{"formula": "Rb2WO4", "sg": "C2/m, No. 12", "xc": "r2SCAN", "mean atoms-in-molecules (AIM) charge on Rb [e]": 0.88, "mean atoms-in-molecules (AIM) charge on W [e]": 2.87, "mean atoms-in-molecules (AIM) charge on O [e]": -1.16}
{"formula": "V3Mo3Al2", "sg": "R32", "xc": "r2SCAN", "intraband plasma frequency [eV]": 2.37, "RMS Fermi velocity [×10⁵ m/s]": 2.25, "electrical resistivity times electron MFP [×10⁻¹⁶ Ω m²]": 21.4, "ωp,min [eV]": 2.37, "maximum plasma energy ħω_p [eV]": 2.39, "ρ × λ (best axis) [×10⁻¹⁶ Ω m²]": 20.6}
{"formula": "AgIrF6", "sg": "I-4m2, No. 119", "xc": "r2SCAN", "valence-band separation Ev1 − Ev2 within the VBM spin channel [eV]": 0.33}
{"formula": "TiNiZnAl", "sg": "F-43m, No. 216", "xc": "r2SCAN", "shear modulus [GPa]": 61.5, "elastic modulus [GPa]": 162, "Poisson coefficient": 0.32, "mass per unit volume [g/cm3]": 6.14, "modulus of hydrostatic compression [GPa]": 150, "universal elastic anisotropy index": 2.2}
{"formula": "TiMn5Rh6", "sg": "Cmmm, No. 65", "xc": "r2SCAN", "average Bader volume of Ti [Å³]": 8.9, "average Bader volume of Mn [Å³]": 10.5, "average Bader volume of Rh [Å³]": 17.8}
{"formula": "ScRu2RhGa4", "sg": "R-3m, No. 166", "xc": "r2SCAN", "intraband plasma frequency [eV]": 4.67, "RMS Fermi velocity [×10⁵ m/s]": 6.77, "electrical resistivity times electron MFP [×10⁻¹⁶ Ω m²]": 15.5, "ωp,min [eV]": 2.60, "maximum plasma energy ħω_p [eV]": 5.42, "ρ × λ (best axis) [×10⁻¹⁶ Ω m²]": 11.5}
{"formula": "NbFeRuZn", "sg": "I-4m2", "xc": "r2SCAN", "ρλ product along the least favorable axis [×10⁻¹⁶ Ω m²]": 20.2}
{"formula": "ScCoRu2C", "sg": "P4/mmm, No. 123", "xc": "r2SCAN", "remark": "metallic, and in good metals electrons carry most of the heat", "bulk-to-shear modulus ratio": 1.77, "longitudinal sound velocity vL [km s⁻¹]": 6.84, "S-wave velocity VS [km s⁻¹]": 3.88, "average sound velocity [km s⁻¹]": 4.31, "θ_Debye [K]": 551, "glass limit of κ_lat [W/(m K)]": 1.5}